Zr4Ni4LiAg in P4/m | HSE03 (remark: doubtful: it includes the strain energy of another functional's geometry) | mixing energy relative to Zr2Ni2Ag and Zr2Ni2Li in the P4/mbm structure: -4.922 meV atom⁻¹